DFT results

clean (110) surface of molybdenum, loss peak (mostly the rock of CH3 bonded to N) in the infrared difference spectrum (after less before, reacting groups only, field normal to the surface, 20 cm-1 line width) of the step NMe2* + H* → HNMe2 (earlier: HNMe2 dissociates at a bond to H), slab model with a cell area of 1.1 nm² by r²SCAN+rVV10 (remark: such values missed their lab check in r2SCAN+rVV10; the product may have lower forms) -> ν̃_harm 1197 cm-1
hydroxylated α-Al2O3(0001) with a bridging OH density of 15.3 nm⁻², band of the O-H stretch of weakly hydrogen-bonded OH bonded to two Al (the 3rd highest in wavenumber of 3 such; one mode per cell) at the reacting site after the step Ru(dmbd)(CO)3 → Ru(dmbd)(CO)2* + CO (dmbd = 2,3-dimethylbutadiene), slab model with a cell area of 1.4 nm² by r²SCAN+rVV10 (remark: such values missed their lab check in r2SCAN+rVV10; the product may have lower forms) -> ν̃_harm 3714 cm-1, ω_harm (D in place of H) 2702 cm-1